Simulation summary

BiSb3P4O4 (space group P1)
functional: rVV10
average volume per atom: 23 Å³/atom

Fe3CoN4 (space group P-43m), +0.5% isotropic strain within the (001) plane
functional: DFT (PBEsol)
average volume per atom: 9 Å³/atom

WMo2O8 (space group C2/m)
functional: DFT (PBEsol)
near-Fermi-level density of states (DOS, window half-width ≈ 0.4 eV): 0.273 states/eV per atom

Si2C3 (space group R3m), at 4 GPa
functional: r2SCAN meta-GGA
calculated band gap: 0.0 eV